DFT results

At the r2SCAN+rVV10 level, Cr3MnSe8 (R-3m, No. 166) shows a magnetic moment of 0.83 μB/atom.

At the DFT-HSE06 level, ordered Mg0.4Cd0.6S0.6Te0.4 (R3m, No. 160) shows a computed Eg of 1.03 eV.

According to LDA+U, RbNiO6I (P312, No. 149) (on the lattice of KNiO6I) has a second-order elastic constant C33 of 92.56 GPa, a second-order elastic constant C44 of 34.52 GPa, a Voigt-Reuss-Hill Poisson ratio ν_VRH of 0.329, a longitudinal wave velocity of the polycrystalline aggregate of 5.355 km/s, an aggregate shear-wave velocity VS of 2.705 km/s and a Debye characteristic temperature from elastic data of 376.1 K.

At the DFT-r2SCAN level, BaSr2Ca3 (P4/mmm, No. 123) (+2% biaxial strain in the (100) plane) shows a mean atomic volume of 51.3 Å3/atom.

At the DFT-PBEsol level, Sb2GaPAs2 (Imm2, No. 44) shows a lowest zone-center optical phonon frequency (negative if imaginary) of 52.26 cm⁻¹.

At the PET-OMat-S (machine-learned potential) level, Rb2SnPbAsBi (Pm, No. 6) shows an energy relative to the P3m1 ordering with 0% unlike pairs of 0.200 meV per atom.

According to DFT-r2SCAN, InAl2As3 (Imm2, No. 44) has a cell length a of 4.107 Å, a lattice constant b of 12.32 Å, a lattice constant c of 5.819 Å, a crystal density of 4.438 g/cm3 and an avg. NN distance rNN of 2.481 Å.

At the DFT-PBEsol level, MoRhCoCu (F-43m, No. 216) (remark: not the ground state; without LO-TO splitting) shows a highest phonon wavenumber at q = 0 (without LO–TO splitting) of 230 cm⁻¹.